First-principles data

isolated system of one neutral gallium atom and one neutral germanium atom, screened-to-unscreened ratio of the internuclear potential, for the lowest state found
functional: scalar-relativistic r2SCAN
remark: not checked against measurements
screening function of the repulsive pair potential at 1.2 Å: 0.00330
screening function of the repulsive pair potential at 1.3 Å: 0.00225
screening function of the repulsive pair potential at 1.4 Å: 0.00150
screening function of the repulsive pair potential at 1.5 Å: 0.000970
screening function of the repulsive pair potential at 1.6 Å: 0.000583
screening function of the repulsive pair potential at 1.8 Å: 0.000102

isolated system of one neutral antimony atom and one neutral iridium atom, screened-to-unscreened ratio of the internuclear potential, for the lowest state found
functional: scalar-relativistic r2SCAN
remark: not checked against measurements; lacks spin-orbit coupling, which matters here
screening function of the repulsive pair potential at 1.8 Å: 0.000137
screening function of the repulsive pair potential at 2 Å: -4.4e-05
screening function of the repulsive pair potential at 2.2 Å: -0.000112

an isolated pair of neutral Y and Ta atoms, lowest electronic state found, the interaction energy over the bare nuclei's repulsion
functional: scalar-relativistic r2SCAN
remark: not checked against measurements; lacks spin-orbit coupling, which matters here
screening function of the repulsive pair potential at 1.8 Å: 0.000129
screening function of the repulsive pair potential at 2 Å: -3.27e-05
screening function of the repulsive pair potential at 2.2 Å: -0.000103

isolated system of one neutral technetium atom and one neutral tungsten atom, screened-to-unscreened ratio of the internuclear potential, for the lowest state found
functional: scalar-relativistic r2SCAN
remark: not checked against measurements; r2SCAN's free Tc atom has a configuration that isn't the lowest in CCSD(T); lacks spin-orbit coupling, which matters here
screening function of the repulsive pair potential at 1.8 Å: -0.000101
screening function of the repulsive pair potential at 2 Å: -0.000160

isolated system of one neutral boron atom and one neutral lutetium atom, screened-to-unscreened ratio of the internuclear potential, for the lowest state found
functional: scalar-relativistic r2SCAN
remark: not checked against measurements
screening function of the repulsive pair potential at 0.15 Å: 0.309
screening function of the repulsive pair potential at 0.2 Å: 0.227
screening function of the repulsive pair potential at 0.25 Å: 0.172
screening function of the repulsive pair potential at 0.3 Å: 0.134
screening function of the repulsive pair potential at 0.35 Å: 0.106
screening function of the repulsive pair potential at 0.4 Å: 0.0839

an isolated pair of neutral Be and Re atoms, lowest electronic state found, the interaction energy over the bare nuclei's repulsion
functional: scalar-relativistic r2SCAN
remark: not checked against measurements; lacks spin-orbit coupling, which matters here
screening function of the repulsive pair potential at 0.7 Å: 0.0258
screening function of the repulsive pair potential at 0.8 Å: 0.0177
screening function of the repulsive pair potential at 0.9 Å: 0.0121
screening function of the repulsive pair potential at 1 Å: 0.00839
screening function of the repulsive pair potential at 1.1 Å: 0.00576
screening function of the repulsive pair potential at 1.2 Å: 0.00392

isolated system of one neutral neon atom and one neutral tellurium atom, screened-to-unscreened ratio of the internuclear potential, for the lowest state found
functional: scalar-relativistic r2SCAN
remark: not checked against measurements
screening function of the repulsive pair potential at 0.5 Å: 0.0677
screening function of the repulsive pair potential at 0.6 Å: 0.0465
screening function of the repulsive pair potential at 0.7 Å: 0.0334
screening function of the repulsive pair potential at 0.8 Å: 0.0244
screening function of the repulsive pair potential at 0.9 Å: 0.0172
screening function of the repulsive pair potential at 1 Å: 0.0119

isolated system of one neutral germanium atom and one neutral technetium atom, screened-to-unscreened ratio of the internuclear potential, for the lowest state found
functional: scalar-relativistic r2SCAN
remark: not checked against measurements; r2SCAN's free Tc atom has a configuration that isn't the lowest in CCSD(T)
screening function of the repulsive pair potential at 1.6 Å: 0.000570
screening function of the repulsive pair potential at 1.8 Å: -4.6e-06
screening function of the repulsive pair potential at 2 Å: -0.000277